Rh(211) with adsorbed CH$_3$CH$_2$CH by rev-vdW-DF2 → shortest adsorbate-to-substrate C–Rh bond distance 2.03 Å, longest intra-adsorbate C-H bond length 1.11 Å, longest carbon-carbon bond length in the adsorbate 1.54 Å
CH$_3$CH$_2$CHC adsorbate on the Al/Rh-terminated RhAl(110) facet by rev-vdW-DF2 → shortest adsorbate-to-substrate C–Rh bond distance 2.07 Å, shortest adsorbate-to-substrate C–Al bond distance 2.10 Å, longest carbon-carbon bond length in the adsorbate 1.53 Å